First-principles data

[r2SCAN] Ba3Si2As4 [C2/c, #15]: lattice thermal conductivity κa at 300 K from r2SCAN BTE calculations = 1.17 W/mK, lattice thermal cond. κ_latt ∥ b (T = 300 K, r2SCAN, Boltzmann eq.) = 1.01 W/mK, c-axis κ_lat at 300 K from first-principles Boltzmann transport (r²SCAN) = 1.05 W/mK, phonon MFP at 50% of cumulative κL at 300 K from the Boltzmann transport equation with r2SCAN = 19.6 nm, r2SCAN-BTE orientationally averaged lattice thermal conductivity at 300 K in the isotopically pure limit = 1.15 W/mK, 4ph scattering rate Γ_4ph normalised by the total rate for heat-carrying modes at 300 K (BTE with r2SCAN force constants) = 13.1 %
[r2SCAN] Hf2N2S [Immm]: lattice thermal conductivity κa at 300 K from r2SCAN BTE calculations = 20.14 W/mK, lattice thermal cond. κ_latt ∥ b (T = 300 K, r2SCAN, Boltzmann eq.) = 18.24 W/mK, c-axis κ_lat at 300 K from first-principles Boltzmann transport (r²SCAN) = 8.74 W/mK, phonon MFP at 50% of cumulative κL at 300 K from the Boltzmann transport equation with r2SCAN = 74.1 nm, r2SCAN-BTE orientationally averaged lattice thermal conductivity at 300 K in the isotopically pure limit = 15.81 W/mK, 4ph scattering rate Γ_4ph normalised by the total rate for heat-carrying modes at 300 K (BTE with r2SCAN force constants) = 11.1 %
[r2SCAN] Nd3GaO6 [Cmc21, #36]: lattice thermal conductivity κa at 300 K from r2SCAN BTE calculations = 4.41 W/mK, lattice thermal cond. κ_latt ∥ b (T = 300 K, r2SCAN, Boltzmann eq.) = 3.77 W/mK, c-axis κ_lat at 300 K from first-principles Boltzmann transport (r²SCAN) = 5.84 W/mK, phonon MFP at 50% of cumulative κL at 300 K from the Boltzmann transport equation with r2SCAN = 63.7 nm, r2SCAN-BTE orientationally averaged lattice thermal conductivity at 300 K in the isotopically pure limit = 4.71 W/mK, 4ph scattering rate Γ_4ph normalised by the total rate for heat-carrying modes at 300 K (BTE with r2SCAN force constants) = 5.2 %
[r2SCAN] ordered Sc0.5Al0.5N [Pna21, #33]: lattice thermal conductivity κa at 300 K from r2SCAN BTE calculations = 37.42 W/mK, lattice thermal cond. κ_latt ∥ b (T = 300 K, r2SCAN, Boltzmann eq.) = 36.26 W/mK, c-axis κ_lat at 300 K from first-principles Boltzmann transport (r²SCAN) = 43.22 W/mK, phonon MFP at 50% of cumulative κL at 300 K from the Boltzmann transport equation with r2SCAN = 96.1 nm, r2SCAN-BTE orientationally averaged lattice thermal conductivity at 300 K in the isotopically pure limit = 39.04 W/mK, 4ph scattering rate Γ_4ph normalised by the total rate for heat-carrying modes at 300 K (BTE with r2SCAN force constants) = 3.0 %